Calculated properties

HSE predicts that an N dangling bond (backed by three Ga) with added F near the interface of Al2O3 on GaN(0001) (1.3 Å into the GaN from interface 2, the N face, (000-1), of GaN against Al2O3) (remark: one site in one model; the passivant doesn't stay bonded at the defect; the defect moves or rebonds away from this site; its depth differs with its charge) has a nearest-neighbor distance of the F atom, to Al, charge state -2 of 1.817 Å and an IAO charge of the F atom, charge state -2 of -0.53 e.